DFT results

formula	system	theory	maximal displacement magnitude among host atoms [Å]	host deformation energy [eV]
TS for inward diffusion of H at Ir(111)	1.7 H atoms per nm², between the lowest-energy surface and subsurface (depth ≤ 2.15 Å) sites	rev-vdW-DF2	0.38	0.66